Computed values

Compound	Symmetry	Case	Functional	Remark	Surface energy γ [J/m2]
AuCoO2	R-3m, #166	(11-20) surface plane, t_film = 4.3 Å	r2SCAN	-	1.4
UPAs	P4/nmm, #129	(1 0 0) surface plane, t_film = 5.7 Å	PBEsol	-	1.6
Sc7Co2Se2	Imm2	(010) surface, 20.7 Å film	MACE-MPA-0 (machine-learned potential)	-	1.6
V10Mn	C2/m, #12	(1 0 0) surface plane, t_film = 20.6 Å	PBEsol	-	3.0
Zn2SnGeAs4	I-4, #82	(1 0 0) surface plane, t_film = 11.5 Å	SevenNet-0 (machine-learned potential)	-	0.5
TaNi2Al5	I4/mmm, #139	(1 0 0) surface plane, t_film = 7.9 Å	PBEsol	-	1.9
La6In2Sb	P-62m, #189	(10-10) surface plane, t_film = 7.5 Å	HSE06	doubtful: it includes the strain energy of another functional's geometry	0.9
hexagonal K3Bi	P63/mmc, #194	(0001) surface plane, t_film = 21.7 Å	PET-OMAD-S (machine-learned potential)	-	0.2
SrPt4Ga2	P42/mnm, #136	(0 0 1) surface plane, t_film = 6.0 Å	optB88-vdW	doubtful: it includes the strain energy of another functional's geometry	1.6
Sr5Si4	C2/m, #12	(0 1 0) surface plane, t_film = 7.2 Å	MACE-MPA-0 (machine-learned potential)	-	0.8
La3Au2Ag3	P-62m, #189	(10-10) surface plane, t_film = 12.9 Å	optPBE-vdW	doubtful: it includes the strain energy of another functional's geometry	1.2
L12 TiIr3	Pm-3m, #221	(3 1 1) surface plane, t_film = 6.9 Å	r2SCAN+SOC	doubtful: it includes the strain energy of another functional's geometry	3.3
Al2BP3	Imm2, #44	(1 0 0) surface plane, t_film = 5.4 Å	r2SCAN	-	1.1
SrCaMgP2	Cmc21, #36	(1 1 0) surface plane, t_film = 8.2 Å	PET-OMAD-S (machine-learned potential)	-	1.0
WRh3	P63/mmc, #194	(10-11) surface plane, t_film = 12.7 Å	HSE06	doubtful: it includes the strain energy of another functional's geometry	3.1
Sc2RuCo	Fm-3m, #225	(1 1 0) surface plane, t_film = 11.0 Å	HSE12s	doubtful: it includes the strain energy of another functional's geometry	2.2
ScGe2	Cmcm, #63	(1 0 0) surface plane, t_film = 5.8 Å	optB86b-vdW	doubtful: it includes the strain energy of another functional's geometry	1.7
MoPt3Pd3	P63/m, #176	(0001) surface plane, t_film = 11.2 Å	EAM (force field)	-	1.9
Pt2Ag3	I4/mmm, #139	(0 0 1) surface plane, t_film = 10.3 Å	WC	doubtful: it includes the strain energy of another functional's geometry	1.3
KBiTe2	R-3m, #166	(11-20) surface plane, t_film = 4.5 Å	r2SCAN+D4	-	0.3
Ag2Zn8Ga	C2/m, #12	(0 0 1) surface plane, t_film = 19.0 Å	PBEsol	-	1.1
InAlO3	Pnma, #62	(1 0 0) surface plane, t_film = 10.5 Å	HSE06	-	1.5
PdNi6	R-3m, #166	(11-20) surface plane, t_film = 6.3 Å	PBEsol	-	2.4
PdNi4	C2/m	(100) surface, 7.2 Å film	rMS-RPBEl	doubtful: it includes the strain energy of another functional's geometry	2.0